Simulation summary

1. Ni5Cu3In4 intermetallic in P3m1, No. 156, Sn-for-In substitution (Sn_In) (next to 3 Cu, 3 In and 8 Ni), 1 of 12 replaced: DFT (r2SCAN) substitution energy E_sub 0.04 eV